{"compound": "gas-phase dissociation Ni(EtCp)2 → Ni(EtCp) + EtCp", "method": "B2GP-PLYP-D3(BJ)//ωB97X-D3(BJ)", "remark": "not checked against measurements", "ΔE_diss(0 K) [eV]": 3.09}
{"compound": "the gas-phase dissociation Ir(NH2)2 → Ir(NH2) + NH2", "method": "CCSD(T)//ωB97X-D3(BJ)", "remark": "not checked against measurements", "ΔE_diss(0 K) [eV]": 3.72}
{"compound": "the gas-phase dissociation Fe(CO)3(NH3) → Fe(CO)3 + NH3", "method": "ωB97M-V//ωB97X-D3(BJ)", "remark": "not checked against measurements", "ΔE_diss(0 K) [eV]": 1.20}
{"compound": "the gas-phase dissociation VCl3(OEt) → VCl2(OEt) + Cl", "method": "ωB97M-V//ωB97X-D3(BJ)", "remark": "not checked against measurements", "ΔE_diss(0 K) [eV]": 2.98}
{"compound": "vapor-phase elimination of atomic Br from GeCl2Br2 to give GeCl2Br", "method": "r2SCAN-D4//ωB97X-D3(BJ)", "remark": "not checked against measurements", "ΔE_diss(0 K) [eV]": 3.08}
{"compound": "the gas-phase dissociation BiMe2 → BiMe + CH3", "method": "B2GP-PLYP-D3(BJ)//ωB97X-D3(BJ)", "remark": "not checked against measurements", "ΔE_diss(0 K) [eV]": 1.73}
{"compound": "the gas-phase dissociation MoMeF2 → MoF2 + CH3", "method": "ωB97M-V//ωB97X-D3(BJ)", "remark": "not checked against measurements", "ΔE_diss(0 K) [eV]": 2.64}
{"compound": "reaction CF2=CH(g) → CF2C(g) + H(g)", "system": "parent molecule: 2,2-difluorovinyl radical", "method": "PBE0-D3(BJ)//ωB97X-D3(BJ)", "remark": "not checked against measurements", "ΔE_diss(0 K) [eV]": 4.57}
{"compound": "gas-phase W(CO)5(PH3) fragmentation yielding W(CO)5 and PH3", "method": "ωB97M-V//ωB97X-D3(BJ)", "remark": "not checked against measurements", "ΔE_diss(0 K) [eV]": 1.64}
{"compound": "the gas-phase dissociation WClBr → WCl + Br", "method": "CCSD(T)//ωB97X-D3(BJ)", "remark": "not checked against measurements; a ground state's spin is unsure", "ΔE_diss(0 K) [eV]": 3.86}
{"compound": "vapor-phase elimination of atomic Cl from WCl(OH) to give W(OH)", "method": "B2GP-PLYP-D3(BJ)//ωB97X-D3(BJ)", "remark": "not checked against measurements; a ground state's spin is unsure", "ΔE_diss(0 K) [eV]": 4.96}
{"compound": "the gas-phase dissociation SiMe3(Me-amd) → SiMe2(Me-amd) + CH3", "system": "Me-amd: N,N'-dimethylacetamidinato", "method": "r2SCAN-D4//ωB97X-D3(BJ)", "remark": "not checked against measurements", "ΔE_diss(0 K) [eV]": 3.28}
{"compound": "the gas-phase dissociation Sn(O)Me → SnMe + O", "method": "PBE0-D3(BJ)//ωB97X-D3(BJ)", "remark": "not checked against measurements", "ΔE_diss(0 K) [eV]": 3.64}
{"compound": "the gas-phase dissociation NiCl2(C2H4) → NiCl(C2H4) + Cl", "method": "ωB97M-V//ωB97X-D3(BJ)", "remark": "not checked against measurements", "ΔE_diss(0 K) [eV]": 2.68}
{"compound": "gas-phase dissociation TiEtCl2 → TiCl2 + C2H5", "method": "r2SCAN-D4//ωB97X-D3(BJ)", "remark": "not checked against measurements", "ΔE_diss(0 K) [eV]": 2.38}
{"compound": "gas-phase dissociation Si(NMe2)(OH) → Si(OH) + NMe2", "method": "CCSD(T)//ωB97X-D3(BJ)", "remark": "not checked against measurements", "ΔE_diss(0 K) [eV]": 4.06}
{"compound": "the gas-phase dissociation TeOF3 → TeOF2 + F", "method": "B2GP-PLYP-D3(BJ)//ωB97X-D3(BJ)", "remark": "not checked against measurements", "ΔE_diss(0 K) [eV]": 1.71}
{"compound": "the gas-phase dissociation NClBr2 → NBr2 + Cl", "method": "r2SCAN-D4//ωB97X-D3(BJ)", "remark": "not checked against measurements", "ΔE_diss(0 K) [eV]": 1.44}
{"compound": "vapor-phase elimination of atomic Cl from InCl2(NH3) to give InCl(NH3)", "method": "CCSD(T)//ωB97X-D3(BJ)", "remark": "not checked against measurements", "ΔE_diss(0 K) [eV]": 2.24}
{"compound": "the gas-phase dissociation WCp(CO) → WCp + CO", "method": "r2SCAN-D4//ωB97X-D3(BJ)", "remark": "not checked against measurements; a ground state's spin is unsure; a structure keeps a stray imaginary mode", "ΔE_diss(0 K) [eV]": 2.70}
{"compound": "gas-phase dissociation MoCl4(PMe3)2 → MoCl3(PMe3)2 + Cl", "method": "ωB97M-V//ωB97X-D3(BJ)", "remark": "not checked against measurements", "ΔE_diss(0 K) [eV]": 3.14}
{"compound": "the gas-phase dissociation ZnMe(NC4H8) → Zn(NC4H8) + CH3", "system": "ligand: pyrrolidino", "method": "PBE0-D3(BJ)//ωB97X-D3(BJ)", "remark": "not checked against measurements", "ΔE_diss(0 K) [eV]": 3.12}
{"compound": "gas-phase dissociation Ge(OEt) → Ge + OEt", "method": "CCSD(T)//ωB97X-D3(BJ)", "remark": "not checked against measurements; an atom's spin-orbit lowering may be too small; a structure keeps a stray imaginary mode", "ΔE_diss(0 K) [eV]": 3.71}
{"compound": "gas-phase GaCl2(OH) fragmentation yielding GaCl2 and OH", "method": "PBE0-D3(BJ)//ωB97X-D3(BJ)", "remark": "not checked against measurements", "ΔE_diss(0 K) [eV]": 4.06}
{"compound": "gas-phase Mo(CO)(PF3) fragmentation yielding Mo(PF3) and CO", "method": "r2SCAN-D4//ωB97X-D3(BJ)", "remark": "not checked against measurements; a ground state's spin is unsure", "ΔE_diss(0 K) [eV]": 2.10}
{"compound": "vapor-phase elimination of atomic F from GeF2(OH)2 to give GeF(OH)2", "method": "PBE0-D3(BJ)//ωB97X-D3(BJ)", "remark": "not checked against measurements", "ΔE_diss(0 K) [eV]": 5.22}
{"compound": "unimolecular decomposition of B2(OH)4 to 2 B(OH)2 in the gas phase", "system": "parent molecule: tetrahydroxydiboron", "method": "ωB97M-V//ωB97X-D3(BJ)", "remark": "not checked against measurements", "ΔE_diss(0 K) [eV]": 4.46}
{"compound": "the gas-phase dissociation Fe(C4H6) → Fe + 1,3-C4H6", "system": "ligand: butadiene", "method": "ωB97M-V//ωB97X-D3(BJ)", "remark": "not checked against measurements", "ΔE_diss(0 K) [eV]": 0.75}
{"compound": "V–H bond in gas-phase VH", "method": "CCSD(T)//ωB97X-D3(BJ)", "remark": "not checked against measurements; a ground state's spin is unsure", "ΔE_diss(0 K) [eV]": 2.35}
{"compound": "gas-phase dissociation Mo(NtBu)2(NH2)2 → Mo(NtBu)2(NH2) + NH2", "method": "r2SCAN-D4//ωB97X-D3(BJ)", "remark": "not checked against measurements", "ΔE_diss(0 K) [eV]": 3.54}
{"compound": "vapor-phase elimination of atomic O from InOI to give InI", "method": "B2GP-PLYP-D3(BJ)//ωB97X-D3(BJ)", "remark": "not checked against measurements", "ΔE_diss(0 K) [eV]": 2.36}
{"compound": "vapor-phase elimination of atomic Br from SiHClBr to give SiHCl", "method": "B2GP-PLYP-D3(BJ)//ωB97X-D3(BJ)", "remark": "not checked against measurements", "ΔE_diss(0 K) [eV]": 2.69}